At the optB88-vdW//r2SCAN+rVV10 level, the reaction Ru(tmm)(CO)3 → Ru(tmm)(CO)2* + CO* (Ru(tmm)(CO)3 = tricarbonyl(trimethylenemethane)ruthenium) at a full inhibitor layer of pentanenitrile (bound by BuCN → C5H8N* + ½ H2; 2.8 per nm²) on bare TiN(100) surface (A = 1.78 nm² per cell) (remark: not checked against measurements; from a constrained structure, not a true saddle) shows a transition-state energy (relative to the separated reactants) of 0.42 eV and a shift of the transition-state energy by the inhibitor (inhibited less uninhibited surface, each at its best site) of 0.99 eV.

According to ωB97M-V//r2SCAN+rVV10, the reaction AlH3(NMe3) → AlH3* + NMe3 (AlH3(NMe3) = trihydrido(trimethylamine)aluminium) at a full inhibitor layer of (dimethylamino)trimethylsilane (bound by SiMe3(NMe2) + H* → SiC3H9* + C2H7N; 2.8 per nm²), less one molecule per cell, on amorphous SiO2 with 4.1 OH per nm² (1.45 nm² cell) (remark: not checked against measurements; from a constrained structure, not a true saddle; one patch of a glass that a learned potential made; the products lie above the transition state; the slab has a lower form) has a transition-state energy (relative to the separated reactants) of -0.16 eV and a shift of the transition-state energy by the inhibitor (inhibited less uninhibited surface, each at its best site) of 0.10 eV.

At the r2SCAN+rVV10 level, the reaction Ru(acac)3 → C15H20O6Ru* + H* (by C-H scission; Ru(acac)3 = tris(acetylacetonato)ruthenium) at a full inhibitor layer of acetic acid (bound by AcOH → C2H3O2* + ½ H2; 7.6 per nm²), less one molecule per cell, on clean (0001) facet of Ru (A = 1.57 nm² per cell) (remark: not checked against measurements) shows a transition-state energy (relative to the separated reactants) of 0.27 eV, an activation barrier (from the adsorbed state) of 1.39 eV, a shift of the transition-state energy by the inhibitor (inhibited less uninhibited surface, each at its best site) of 3.89 eV and a reaction energy (from the separated reactants to the adsorbed products) of -0.28 eV.

According to optB88-vdW//r2SCAN+rVV10, the reaction Hf(NMe2)4 → Hf(NMe2)3* + NMe2* (Hf(NMe2)4 = tetrakis(dimethylamido)hafnium) at a full inhibitor layer of butanoic acid (bound by nPrCOOH → C4H7O2* + ½ H2; 6.1 per nm²), less one molecule per cell, on clean (111) facet of Cu (A = 1.48 nm² per cell) (remark: not checked against measurements; a higher saddle may lie on the way; a surface atom is drawn up, over an unknown barrier; an unconfirmed saddle; the inhibitors move aside, over an unknown barrier) has a transition-state energy (relative to the separated reactants) of 2.00 eV and an activation barrier (from the adsorbed state) of 2.81 eV.

According to optB88-vdW//r2SCAN+rVV10, the reaction Ru(EtCp)2 → C14H17Ru* + H* (by C-H scission; Ru(EtCp)2 = bis(ethylcyclopentadienyl)ruthenium) at a full inhibitor layer of butanethiol (bound by BuSH → C4H9S* + ½ H2; 6.1 per nm²), less one molecule per cell, on clean (110) facet of W (A = 1.48 nm² per cell) (remark: not checked against measurements; an unconfirmed saddle; the reference layer relaxed to a lower form) has a transition-state energy (relative to the separated reactants) of 0.81 eV, an activation barrier (from the adsorbed state) of 1.60 eV and a shift of the transition-state energy by the inhibitor (inhibited less uninhibited surface, each at its best site) of 3.93 eV.

At the rev-vdW-DF2//r2SCAN+rVV10 level, the reaction N-H* + Ru(tmm)(CO)3 → N-Ru(CO)3(tmm·H)* (Ru(tmm)(CO)3 = tricarbonyl(trimethylenemethane)ruthenium) on aminated monoclinic HfO2(001) with 3.8 × 10¹⁴ cm⁻² bridging NH2 and 3.8 × 10¹⁴ cm⁻² bridging OH (A = 1.06 nm² per cell) (remark: r2SCAN+rVV10 missed its lab check on barriers; the slab has a lower form) shows a transition-state energy (relative to the separated reactants) of 1.12 eV.